Computed values

r2SCAN gives SnWS₄ (P4̄m2, tetragonal) a formation energy of -0.6 eV/atom.
SevenNet-l3i5 (machine-learned potential) gives ZrNb2Mn (P4/mmm) a formation energy of 0.0 eV/atom.
MACE-MPA-0 (machine-learned potential) gives SnGe3Te4 (R-3m) a formation energy of -0.2 eV/atom.
r2SCAN predicts that CaY₂O₄ (Fd3̄m, cubic) has a formation energy of -3.7 eV/atom.